Calculated properties

triclinic C20H20Cl2MnN4O2 [P-1, #2] was studied in r2SCAN+rVV10, where its energy of formation equals -0.2 eV per atom.
tetragonal FeRh4TiZn2 [P4/mmm, #123] was studied in r2SCAN, where its energy of formation equals -0.6 eV per atom.
Within r2SCAN+rVV10, triclinic C6H10NO5P [P-1, #2] is found to have an energy of formation of -0.7 eV per atom.
orthorhombic NPdTi2 [Cmcm, #63] was studied in r2SCAN, where its energy of formation equals -1.3 eV per atom.
tetragonal Pd5TaZn [P4/mmm, #123] was studied in r2SCAN, where its energy of formation equals -0.5 eV per atom.
Within r2SCAN, YAcO2S [P4mm] is found to have an energy of formation of -3.4 eV per atom.
Within r2SCAN+U, Ca2CrSbO6 [P21/m] is found to have an energy of formation of -2.6 eV per atom.
Within r2SCAN, Co2NbIn [Fm-3m] is found to have an energy of formation of -0.1 eV per atom.
MnAl2I4Br4 [C2/m] was studied in r2SCAN+U+rVV10, where its energy of formation equals -1.0 eV per atom.
Within r2SCAN+rVV10, tetragonal Br4Cl2Cs2Te [I4/mmm, #139] is found to have an energy of formation of -1.4 eV per atom.
rhombohedral BiF6Rh [R-3, #148] was studied in r2SCAN, where its energy of formation equals -2.2 eV per atom.
CaAg3O(PO4)3 [P21/m] was studied in r2SCAN, where its energy of formation equals -1.6 eV per atom.